Simulation summary

Formula; Symmetry; Case; Method; Remark; Result; measured
monoclinic Pt2VSe6; C2/m; -; PBE+D3(BJ); -; "electronic density of states near the Fermi level (within about 0.2 eV) 0.461 states/eV per atom; spin polarization ratio near the Fermi energy 65.71 %; max. atomic spin moment ms 1.465 Bohr magnetons"; -
hexagonal MoTaS4; P-6m2; under biaxial strain of +1% in the (0001) plane; PW91; -; electronic density of states near the Fermi level (within about 0.2 eV) 0.392 states/eV per atom; -
HfWTi2Si4; Pm; -1.5% biaxial strain in the (001) plane; GGA-PBEsol; -; "electronic density of states near the Fermi level (within about 0.2 eV) 0.501 states/eV per atom; E_strain 6.581 meV per atom; ⟨σ∥⟩ (tension positive) -4.618 GPa"; -
Be2Hf2AlSb; P-6m2; -; rVV10; -; electronic density of states near the Fermi level (within about 0.2 eV) 0.158 states/eV per atom; -
orthorhombic ordered Ta0.75Nb0.25W0.25Mo0.75; Cmm2; +1% biaxial strain in (001), no Poisson relaxation; AM05; -; "electronic density of states near the Fermi level (within about 0.2 eV) 0.685 states/eV per atom; E_strain 5.214 meV per atom; ⟨σ∥⟩ (tension positive) 5.181 GPa"; -
tetragonal GaTiLa2O6; P4/mmm; lattice parameters set to La2TiScO6 values; GGA-PBE; -; "electronic density of states near the Fermi level (within about 0.2 eV) 0.292 states/eV per atom; spin polarization ratio near the Fermi energy 54.78 %; max. atomic spin moment ms 0.550 Bohr magnetons"; -
tetragonal GaCuLa2; P4/mmm; -; GGA-PBEsol; -; "electronic density of states near the Fermi level (within about 0.2 eV) 0.951 states/eV per atom; average Fermi velocity 3.103 10⁵ m/s"; -
orthorhombic ordered WGe0.5Si1.5; Amm2; +2% strain applied along the [100] axis; GGA-PBE; doubtful: the k-mesh, or the interpolation on it, may be too coarse; electronic density of states near the Fermi level (within about 0.2 eV) 0.125 states/eV per atom; -
NiSi2; Fm-3m; +2% biaxial strain in the (001) plane, other dimensions held; PW91; -; "electronic density of states near the Fermi level (within about 0.2 eV) 0.307 states/eV per atom; average Fermi velocity 6.921 10⁵ m/s"; -
bcc Na; -; -; GGA-PBEsol; -; "electronic density of states near the Fermi level (within about 0.2 eV) 0.462 states/eV per atom; average Fermi velocity 10.58 10⁵ m/s; direction-averaged Drude plasma frequency 6.025 eV; product of resistivity and electron mean free path, averaged over directions 14.01 10⁻¹⁶ Ω m²"; plasma energy 5.91 eV (from optical plasma edge, core polarisation neglected)
rhombohedral TaZrCSi; R3m; under 3 GPa; LAK; -; "electronic density of states near the Fermi level (within about 0.2 eV) 0.569 states/eV per atom; average Fermi velocity 4.614 10⁵ m/s"; -
tetragonal AlFeLa2O6; P4/mmm; under 8 GPa; SCAN; -; "electronic density of states near the Fermi level (within about 0.2 eV) 0.211 states/eV per atom; spin polarization ratio near the Fermi energy -40.20 %"; -
B2 NiGa; Pm-3m; -; r²SCAN; -; "electronic density of states near the Fermi level (within about 0.2 eV) 0.407 states/eV per atom; average Fermi velocity 7.646 10⁵ m/s; polycrystalline shear modulus in the Voigt-Reuss-Hill approximation 48.55 GPa; aggregate Young's modulus Y (VRH) 133.4 GPa; C11 196.4 GPa; C12 165.4 GPa"; -
orthorhombic Ru2AlKO6; Imm2; under biaxial strain of -0.5% in the (001) plane; GGA-PBEsol; doubtful: the average over energy may be far from the value at the Fermi level itself, and can even change the other way; electronic density of states near the Fermi level (within about 0.2 eV) 0.643 states/eV per atom; -
hexagonal ordered Ta0.5Nb0.5P; P-6m2; -; GGA-PBE; -; electronic density of states near the Fermi level (within about 0.2 eV) 0.186 states/eV per atom; -
tetragonal Ti2CS2; I4/mmm; [110]–[001] shear strain: +1.12%; r2SCAN+rVV10; -; "electronic density of states near the Fermi level (within about 0.2 eV) 0.238 states/eV per atom; E_strain 0.094 meV per atom; shear stress τ 0.149 GPa"; -
monoclinic CuTa; C2/m; under biaxial strain of -1% in the (010) plane; GGA-PBE; -; "electronic density of states near the Fermi level (within about 0.2 eV) 0.734 states/eV per atom; E_strain 2.110 meV per atom; ⟨σ∥⟩ (tension positive) -2.166 GPa"; -
α-Ta; -; -; GGA-PBEsol; -; "electronic density of states near the Fermi level (within about 0.2 eV) 1.310 states/eV per atom; average Fermi velocity 6.089 10⁵ m/s"; -
K2MnCoF6; P4/mmm; +1.6% uniaxial strain along [100]; GGA-PBEsol; not the ground state; "electronic density of states near the Fermi level (within about 0.2 eV) 0.551 states/eV per atom; spin polarization ratio near the Fermi energy -70.89 %; max. atomic spin moment ms 3.973 Bohr magnetons; E_strain 0.875 meV per atom; σ (uniaxial, tension positive) 1.209 GPa"; -
tetragonal ordered PtGe0.5Si0.5; P4mm; -; GGA-PBEsol; -; "electronic density of states near the Fermi level (within about 0.2 eV) 0.160 states/eV per atom; average Fermi velocity 7.797 10⁵ m/s"; -
orthorhombic ordered Zr0.5Ti0.5Ge; Amm2; +2% biaxial strain in (001), no Poisson relaxation; AM05; -; electronic density of states near the Fermi level (within about 0.2 eV) 0.460 states/eV per atom; -
fcc Pt; -; -; AM05; -; "electronic density of states near the Fermi level (within about 0.2 eV) 1.766 states/eV per atom; average Fermi velocity 4.369 10⁵ m/s"; -
Fe2Co3Ni3; P-4m2; -; PW91; -; "electronic density of states near the Fermi level (within about 0.2 eV) 0.772 states/eV per atom; spin polarization ratio near the Fermi energy -60.86 %; max. atomic spin moment ms 2.839 Bohr magnetons"; -
cubic Ti; Im-3m; -; LDA; -; "electronic density of states near the Fermi level (within about 0.2 eV) 2.010 states/eV per atom; average Fermi velocity 3.270 10⁵ m/s"; -